Computed values

r²SCAN+D3(BJ)-ATM run on tetragonal intermetallic Zr2RuZn (P4/mmm, No. 123), (110) surface plane, 11.5 Å film finished: work function = 4.09 eV